Calculated properties

DFT-PBEsol gives C2 Zr3 [#167] an E_form of -0.7 eV/atom.
DFT (LDA) gives Ga1 La1 Se1 Te1 [#26] an E_form of -1.3 eV/atom.
PET-OMAD-S (machine-learned potential) predicts that B6 V2 Zr1 [#191] has an E_form of -0.8 eV/atom.
hybrid DFT (HSE06) predicts that C3 Mo1 Si2 [#156] has an E_form of 0.1 eV/atom.
MACE-MPA-0 (machine-learned potential) gives Al1 Cu2 Ga1 O2 Se2 [#5] an E_form of -1.0 eV/atom.
r2SCAN+rVV10 gives BaNi2Pb2O7 [I4/mmm] (remark: not the ground state) an E_form of -1.4 eV/atom.
DFT (LDA) predicts that C1 Sc6 Sn2 [#225] has an E_form of -0.7 eV/atom.
SevenNet-l3i5 (machine-learned potential) gives L12 VNi3 [#221] an E_form of -0.2 eV/atom.
DFT (LDA) predicts that Ca4 O5 Zn1 [#79] (remark: doubtful: it includes the strain energy of another functional's geometry) has an E_form of -3.0 eV/atom.
DFT (r2SCAN) gives H4 Rb4 S1 Se2 Te1 [#8] an E_form of -0.8 eV/atom.
DFT (r2SCAN) predicts that Cs1 I1 O6 Pt1 [#149] has an E_form of -0.8 eV/atom.
PET-OMAD-S (machine-learned potential) predicts that B1 Ga5 In1 N7 [#160] has an E_form of -0.4 eV/atom.
DFT (LDA) predicts that Cu1 Ru1 Ta4 W4 [#65] (remark: doubtful: it includes the strain energy of another functional's geometry) has an E_form of 0.0 eV/atom.
hybrid DFT (HSE06) predicts that In2 S1 Se1 [#160] has an E_form of -0.5 eV/atom.
BLYP gives Ca1 Ga1 Ir1 La1 [#38] an E_form of -0.7 eV/atom.
LAK gives B2 N1 P1 [#122] (remark: doubtful: it includes the strain energy of another functional's geometry) an E_form of -0.4 eV/atom.
hybrid DFT (HSE06) gives SrRuZnH6 [R3m] an E_form of -0.4 eV/atom.
MS-B86bl predicts that Pb1 Si1 Sn8 [#82] (remark: doubtful: it includes the strain energy of another functional's geometry) has an E_form of 0.1 eV/atom.
r2SCAN-L predicts that Cd3 Se1 Te3 Zn1 [#160] (remark: doubtful: it includes the strain energy of another functional's geometry) has an E_form of -0.6 eV/atom.
DFT (r2SCAN) predicts that Hf1 Ni5 [#65] has an E_form of -0.3 eV/atom.
DFT-PBEsol predicts that TiGeO4 [I-4m2] has an E_form of -2.4 eV/atom.
PET-OMat-S+D3(BJ) (machine-learned potential) gives Mg2Pb2SSe3 [P3m1] an E_form of -0.8 eV/atom.
r2SCAN+rVV10 predicts that Pb1 Se2 Te2 Zn3 [#160] has an E_form of -0.5 eV/atom.
vdW-DF-cx predicts that AuCu5Sn2 [Amm2] (remark: doubtful: it includes the strain energy of another functional's geometry) has an E_form of 0.0 eV/atom.